Crystal  Space group  Theory  States at the Fermi level [per eV per atom]
Tm5S7  C2/m  r²SCAN  0.11
Ba2AuP3  Fmmm  r2SCAN+rVV10  0.33
La6SbSe2S3  C2/m  r2SCAN+rVV10  0.46
SrY4Pd5  P4/mmm  r²SCAN  0.57